Compound	System	Method	Remark	Result
wurtzite AlN with Mg on 16.7% of the cation sites and Ti on 16.7% of the cation sites	(0001) film at 0% biaxial strain, one quasi-random Al32Mg8Ti8N48 cell, lowest unconstrained path found for polarization reversal in 48 formula units	DFT (PBEsol)	not checked against measurements	switching barrier 64.5 meV per formula unit
adsorbate-free Si(001)-(2×1) surface whose three outermost layers are germanium	reaction SiH4(g) → SiH3* + H* (dissociative adsorption) at the two atoms of one dimer (bare Ge and bare Ge), 2.36 nm² surface cell	r2SCAN+rVV10	-	length of the new Si-Ge bond in the product 2.37 Å; length of the new H-Ge bond in the product 1.54 Å